First-principles data

PET-MAD-S 1.6 (machine-learned potential) predicts that triclinic AlTeSe (P1) (constrained to the ScTeSe lattice) (remark: without LO-TO splitting) has a maximum zone-center phonon frequency (no LO-TO splitting) of 364 1/cm.
GGA-PBEsol gives orthorhombic BaCaBi2O4I2 (Amm2) ((001)-plane biaxial strain: +1%) a minimum optical phonon frequency ω_min at the Γ point (imaginary modes negative) of 42.38 1/cm, a mean electronic dielectric constant ε∞ of 5.177 and a long-wavelength index of refraction (isotropic average) of 2.275.
rVV10 predicts that tetragonal MgCdAt4 (I41/a) (remark: doubtful) has a directionally averaged hole effective mass (harmonic mean) of 0.478 mₑ.
GGA-PBEsol gives tetragonal copper cadmium lead telluride Cu2CdPbTe4 (I-42m) (remark: without LO-TO splitting) a maximum zone-center phonon frequency (no LO-TO splitting) of 178 1/cm.
r²SCAN gives orthorhombic rubidium lithium bismuth antimonide Rb4Li2BiSb (Amm2) (remark: without LO-TO splitting) a maximum zone-center phonon frequency (no LO-TO splitting) of 427 1/cm.
rMGGAC predicts that LaNiBi (F-43m) has a computed bandgap energy of 0.4 eV.
SOGGA gives rhombohedral radium platinum bromide RaPtBr6 (R-3m) (remark: doubtful) an electron effective mass of 0.33 mₑ.
GGA-PBEsol predicts that tetragonal strontium copper nitride Sr2CuN2 (I4/mmm) has an E_f of -0.5 eV atom⁻¹.
HSE gives wurtzite InN (P63mc) (-2.4% uniaxial strain along [11-20]) a computed lowest direct bandgap of 0.669 eV, an energy relative to the unstrained structure of 4.572 meV/atom and an applied uniaxial stress (σ > 0 for tension) of -4.345 GPa. As measured, unstrained InN (P63mc) has a band gap of 0.7 eV (300 K, direct).
HSE03 predicts that cubic W-Pt compound WPt3 (Pm-3m) (remark: without LO-TO splitting) has a maximum zone-center phonon frequency (no LO-TO splitting) of 163 1/cm.
r²SCAN gives orthorhombic Ga3BP4 (Amm2) a lattice constant a of 3.692 Å, a unit cell dimension b of 7.399 Å, a c-axis length of 10.53 Å, a density of 3.970 g/cm^3 and a mean NN distance of 2.177 Å.
BLYP predicts that trigonal Pt-Zn-Ga compound Pt2Zn2Ga (P-3m1) (remark: doubtful: it relaxed to a cell whose proportions differ from the given one's by over 8%) has a N(E) within ~0.2 eV of EF of 0.364 states/eV per atom.
optB88-vdW predicts that rhombohedral silver iridium sulfide AgIrS2 (R-3m) has an E_f of -0.5 eV atom⁻¹.
LDA+U gives tetragonal BNbO4 (I-4) an incompressibility of 141 GPa.
r2SCAN+D3(BJ) gives trigonal indium gallium sulfide InGaS2 (P3m1) a minimum optical phonon frequency ω_min at the Γ point (imaginary modes negative) of 21.24 1/cm.
DD-RSH-CAM gives HfTa2WO10 (P4mm) (+1.8% shear strain between [110] and [001]) a computed bandgap energy of 4.4 eV.